Calculated properties

When Na2SeO4 (disodium selenate) (space group #121) (constrained to the Na2TeO4 lattice) is calculated with r2SCAN meta-GGA (remark: doubtful: two programs disagree under PBEsol; without LO-TO splitting), the ω_max(Γ) is 851 1/cm. We ran PBEsol+D3 on Ba2AuP (space group #225) (remark: without LO-TO splitting) and found that its ω_max(Γ) is 153 1/cm. When Ba2CN2Br2 (space group #12) (biaxially strained by -1% in the (001) plane) is calculated with r2SCAN+D4 (remark: without LO-TO splitting), the ω_max(Γ) is 2008 1/cm. When YZrF6 (space group #225) (uniaxial strain ∥ [110]: +1%) is calculated with PET-OMAD-S (machine-learned potential) (remark: without LO-TO splitting), the ω_max(Γ) is 572 1/cm.